formula	space group	system	lab value	theory	remark	mean electron mass [m_e]
CdZn$_4$O$_5$	#8	+0.8% biaxial strain in the (001) plane	-	PBEsol	doubtful: the gap is so narrow that the bands may be inverted	0.06
Al3As2Sb	P3m1	+1.5% biaxial strain in the (10-10) plane	-	r2SCAN+rVV10	-	0.34
Ti$_2$Si$_3$C$_5$	#160	+0.8% uniaxial strain along [1-100]	-	PBEsol	doubtful	0.70
ScGaN$_2$	#156	at 5 GPa	-	PBEsol	-	0.22
CaSrTi$_2$O$_6$	#123	at 6 GPa	-	PBE	-	0.55
GaBAsSb	#160	-	-	PBE+D3(BJ)	-	0.30
SrCaHf$_2$O$_6$	#123	-	-	rSCAN	-	0.50
MoWO6	P4mm	-3.6% uniaxial strain along [110]	-	PBE	doubtful: the cells may differ in a second way, such as a distortion that only some of them made, so their differences needn't come from the stated change	0.38
Ga$_4$As$_3$P	#215	-	GaP0.25As0.75 (alloy, F-43m): electron mass = 0.15 m_e (5.7e+18 carriers per cm³, 300 K, n-type, reflectivity and Faraday rotation)	r²SCAN	-	0.07
CdZn$_2$S$_3$	#156	-	-	PBEsol	-	0.15
ScGe$_2$SbTe$_5$	#156	+1% uniaxial strain along [11-20], other dimensions held	-	PBE+D2	-	0.26
ZrSiC$_2$	#156	-	-	PBEsol	-	0.92
matlockite-type YOCl	-	+3% biaxial strain in the (001) plane, other dimensions held	-	mBJ	-	1.04
MgCdZn$_2$O$_4$	#156	-	-	revPBE	-	0.19
Ge2Sb2S5	P-3m1	-	-	rev-vdW-DF2	-	0.21
HfSi$_5$N$_8$	#166	-	-	r²SCAN	-	0.47
Pb2ZrTiO6	Pmm2	-	-	AM05+U	-	0.32
Zn2Ge2AsP3	C2	at 3 GPa	-	PBEsol	-	0.36
YGaO$_3$	#156	-	-	r²SCAN	-	0.30
Y2Al3BN6	Cm	-	-	LDA	doubtful	0.54
CdFe2O4	I41/amd	-	-	r²SCAN	doubtful	1.90
Ge$_2$OF$_5$	#12	-	-	PBE	-	0.57
ScPb$_2$TaO$_6$	#25	-1% uniaxial strain along [100]	-	r²SCAN	-	0.34
GeSi$_5$N$_8$	#6	+2.25% shear strain between [010] and [001]	-	GFN1-xTB (tight binding)	-	0.89
Cd2MgS3	P3m1	-	-	LDA (VWN)	-	0.15
In2Al3P3As2	R3m	+2.4% biaxial strain in the (0001) plane	-	RPBE	-	0.09
Ba$_2$MgF$_6$	#164	-	-	PBE	-	0.50
ZrSSe	-	sheet, +2% biaxial strain in its plane	-	GFN1-xTB (tight binding)	-	1.21
YAl4BN6	P3m1	at 6 GPa	-	revPBE	doubtful	2.13
MgCr$_2$O$_4$	#36	-1% uniaxial strain along [001]	-	PBE	-	2.02
WMo$_3$O$_{12}$	#6	-0.75% uniaxial strain along [100]	-	vdW-DF-cx	-	0.83
BiFe2AlO6	R3	-0.8% biaxial strain in the (0001) plane	-	SCAN	-	1.80